{"compound": "Ir3Si2", "space_group": "P-6m2, #187", "system": "(11-24) face", "method": "r2SCAN meta-GGA", "remark": "perhaps lowered by a distortion", "surface energy [J/m^2]": 0.82}
{"compound": "GaBeCuSe3", "space_group": "Cm, #8", "system": "(20-1) face", "method": "r2SCAN+rVV10", "surface energy [J/m^2]": 0.72}
{"compound": "ordered MgGe0.5Si0.5N2", "space_group": "I-42m, #121", "system": "(102) face", "method": "r2SCAN meta-GGA", "surface energy [J/m^2]": 1.84}
{"compound": "A15 PtNb3", "space_group": "Pm-3n, #223", "system": "(110) face", "method": "r2SCAN meta-GGA", "surface energy [J/m^2]": 2.73}
{"compound": "ZnCu2GeSe2S2", "space_group": "Pmn2_1, #31", "system": "(110) face", "method": "r2SCAN meta-GGA", "surface energy [J/m^2]": 0.30}
{"compound": "ordered HgTe0.8Se0.2", "space_group": "R3m, #160", "system": "(11-26) face", "method": "r2SCAN+rVV10", "surface energy [J/m^2]": 0.32}
{"compound": "Lu6WO12", "space_group": "R-3", "system": "(0001) surface", "method": "r2SCAN meta-GGA", "surface energy [J/m^2]": 0.94}
{"compound": "MnTaOF5·4H2O", "space_group": "P21", "system": "(12-1) surface", "method": "r2SCAN+U+rVV10", "remark": "perhaps lowered by a distortion", "surface energy [J/m^2]": 0.27}
{"compound": "Mn2VB4", "space_group": "Immm, #71", "system": "(110) face", "method": "r2SCAN meta-GGA", "surface energy [J/m^2]": 2.69}
{"compound": "Zr5Sb4", "space_group": "P6_3/mcm, #193", "system": "(11-20) face", "method": "r2SCAN meta-GGA", "surface energy [J/m^2]": 1.00}
{"compound": "Ga4SrSe7", "space_group": "Pmn2_1, #31", "system": "(001) face", "method": "r2SCAN meta-GGA", "surface energy [J/m^2]": 0.45}
{"compound": "Pd4Ca2Ge3", "space_group": "Cmce, #64", "system": "(130) face", "method": "r2SCAN meta-GGA", "surface energy [J/m^2]": 1.00}
{"compound": "Mn6Fe7", "space_group": "C2/m", "system": "(201) surface", "method": "r2SCAN meta-GGA", "surface energy [J/m^2]": 2.11}
{"compound": "Ni4ZrAs2", "space_group": "P4_2/mnm, #136", "system": "(221) face", "method": "r2SCAN meta-GGA", "surface energy [J/m^2]": 1.57}
{"compound": "ThHo2", "space_group": "Immm, #71", "system": "(031) face", "method": "r2SCAN meta-GGA", "surface energy [J/m^2]": 1.07}
{"compound": "ScCu3Se3", "space_group": "R-3, #148", "system": "(10-11) face", "method": "r2SCAN meta-GGA", "surface energy [J/m^2]": 0.42}
{"compound": "YLi2KI6", "space_group": "R3, #146", "system": "(10-14) face", "method": "r2SCAN+rVV10", "surface energy [J/m^2]": 0.21}
{"compound": "PbVO3", "space_group": "P4mm", "system": "(100) surface", "method": "r2SCAN meta-GGA", "surface energy [J/m^2]": 0.78}
{"compound": "Co4Zr4Si7", "space_group": "I4/mmm, #139", "system": "(310) face, spin-restricted", "method": "r2SCAN meta-GGA", "surface energy [J/m^2]": 2.38}
{"compound": "BeSr2O3", "space_group": "C2/c, #15", "system": "(001) face", "method": "r2SCAN meta-GGA", "remark": "may be polar", "surface energy [J/m^2]": 1.54}
{"compound": "Cr2V2C3", "space_group": "C2/m, #12", "system": "(001) face", "method": "r2SCAN meta-GGA", "surface energy [J/m^2]": 2.14}
{"compound": "B2 AlCo", "system": "(210) face", "method": "r2SCAN meta-GGA", "surface energy [J/m^2]": 2.67}
{"compound": "Cr2ZnF12", "space_group": "P-1, #2", "system": "(113) face", "method": "r2SCAN+rVV10", "surface energy [J/m^2]": 0.26}
{"compound": "TeCl", "space_group": "C2/m, #12", "system": "(10-1) face", "method": "r2SCAN+rVV10", "surface energy [J/m^2]": 0.20}